Simulation summary

| compound | symmetry | theory | valence spin splitting [meV] | valence spin splitting coefficient α [eV Å] | conduction spin splitting [meV] | conduction spin splitting coefficient α [eV Å] |
|---|---|---|---|---|---|---|
| Li8ThSe6 | R-3 | r2SCAN+SOC | 0.00 | 0.00 | 0.00 | 0.00 |